Computed values

According to DFT-r2SCAN, a substitutional lead impurity at the indium site (site 1 of 3) in In5Al2As7 [I-4m2, tetragonal] (1/10 substitution) (remark: doubtful) has a substitution energy of 1.35 eV.